Task: estimate the r²SCAN result for interstitial hydrogen in amorphous indium tin oxide (In:Sn = 9:1) (N = 153 atoms, sample 1, E_F − E_CBM = 0, with respect to ½H2) (remark: a learned potential made the glass; not checked against measurements).
Answer: formation energy at the most stable site in charge state +1 -1.79 eV and formation energy of the charge -1 defect at its most stable site, with only hydrides counted in the -1 state 1.55 eV